Crystal; Space group; Case; Theory; Remark; Result
β-Ga2O3; C2/m; Be on Ga's site next to interstitial H, charge +1, spin 1/2, on the Ga site with 4 O at a mean 1.84 Å, about C1 symmetry, nucleus: Ga with 4 O at 1.82 to 1.87 Å, 3.36 Å from the atom with the most spin; r²SCAN on HSE06 geometries; -; "e²qQ/h for ⁶⁹Ga 21.3 MHz; net spin within the atom's Voronoi cell -0.002 electrons"
the gas-phase protolysis Ta(CH3)3ClI + HI → Ta(CH3)3I2 + HCl; -; -; r²SCAN-D4//ωB97X-D3(BJ); the same calculation in ωB97M-V missed its lab check on activation energies; activation enthalpy at 298 K relative to the separated reactants on the singlet surface 48.9 kJ/mol
clean Si0.5Ge0.5(001) with the 2×1 reconstruction; -; "band of the rock of CH3 bonded to Si (mixed with the wag of SiH2 bonded to C and Si; 2 modes per cell) at the reacting site after the step SiH3CH3(g) → SiH2CH3* + H* (at the two atoms of one dimer (bare Si and bare Si)), A_cell = 2.5 nm²"; r²SCAN+rVV10; the product may have lower forms; "intensity-weighted mean harmonic frequency 873 cm⁻¹; ν̃_harm with H replaced by ²H 679 cm⁻¹"
B- and P-doped silica glass with B:P:Si = 3:2:14 (simulated as Si28B6P4O75); -; reaction P-O + CH3OH → P-OCH3 + H-O of one molecule with one P-O bond, at one 1.57 Å bond picked for a low product, with the attacked P bonded to 4 O, and the leaving O to 1 P and 1 Si at an angle of 151° to the bond, in the product; r²SCAN+rVV10; the glass is a bond-switching model; "Bader charge on the attacked P atom 3.77 e; QTAIM charge of the leaving O atom -1.51 e; Bader charge of the oxygen from the molecule -1.35 e; Bader charge on the transferred H atom 0.70 e"
sulfur substituting for selenium in a free-standing black-phosphorus-like puckered GeSe monolayer; -; -; r²SCAN+rVV10 + SOC; "the same atoms are lower as another defect; an unsure charge correction; such values missed their lab check"; "(0/2-) charge transition level above the VBM 2.10 eV; (0/2-) charge transition level below the CBM -0.53 eV; position of the 0/-2 defect transition level relative to E_vac -2.87 eV"
surface reaction SiH3Cl* → SiH3* + Cl* over PtSi(011), Si-terminated, axes b < a < c, with a preadsorbed Pt density of 17.7 per nm²; -; lateral cell area: 1.58 nm²; r²SCAN+rVV10//rev-vdW-DF2; "the same calculation in rev-vdW-DF2 missed its lab check on clean surfaces' barriers; an adsorbed state may be short-lived; it may split as it lands; the path may rise further; only an estimate, as no saddle converged; further bonds break past the saddle; the top lies below the separated reactants or products"; intrinsic activation energy of the surface step, from the adsorbed reactant -0.07 eV
ZrSi2; Cmcm; F migration by the interstitial mechanism; PBEsol on rescaled r²SCAN geometries; not checked against measurements; "activation barrier for 3D migration neglecting zero-point vibrational energy 1.24 eV; activation energy for three-dimensional migration including r2SCAN zero-point energy 1.22 eV"
C_Si near the SiO2/4H-SiC polar-face interfaces (model 3); -; Si-terminated (0001) 4H-SiC/SiO2 interface 1, site 3.2 Å from it on the 4H-SiC side, bonded to 4 C; r2SCAN; "one site in one model; the same calculation in HSE06 missed its lab check"; defect effective U parameter centered on charge state 0 2.51 eV